First-principles data

a-Ga-Zn-O (cation ratio Ga:Zn = 5:1), Ga atom (bonded to 4 O at 1.82 to 1.91 Å) (the higher in coupling of 2 such), undefected host, quenched structure no. 3 / HSE06 on r²SCAN geometries (remark: such values missed their lab check; a learned potential made the glass) / quadrupole coupling C_Q of ⁷¹Ga 19.4 MHz
amorphous In-Ga oxide (In:Ga = 1:5), Ga atom (bonded to 4 O; 3.70 Å from the defect) at an O vacancy (charge 0; the missing O was bonded to 3 Ga; nearest metals Ga at 1.5 Å, Ga at 1.8 Å, Ga at 2.4 Å, Ga at 2.9 Å and In at 3.6 Å) / r2SCAN (remark: such values missed their lab check; a learned potential made the glass) / quadrupole coupling C_Q of ⁷¹Ga 13.4 MHz / field-gradient asymmetry η 0.17